We ran r2SCAN on an O vacancy in amorphous In-Zn oxide (In:Zn = 2:1) (168-atom sample no. 8) (remark: a learned potential made the glass; not checked against measurements; the RPA puts such levels lower in energy) and found that its transition level below conduction band (+2/0, between each charge's most stable site) is -0.98 eV.
We ran HSE06 on H interstitial defect in amorphous InGaZnO4, cooling rate = 270 K/ps (mean over samples) (remark: a learned potential made the glass; not checked against measurements; the RPA puts such levels lower in energy) and found that its transition level below conduction band (+1/-1, between each charge's most stable site, counting only the hydride at -1) is -0.83 eV.